r2SCAN+rVV10 predicts that VMoTe2Cl2 (P3m1) has a site magnetic moment (max.) of 2.42 Bohr magnetons, a magnetic polarization J of 0.00 T and a magnetic energy difference ΔE = E_other − E_FM (lowest-energy other order) of -70 meV per magnetic atom.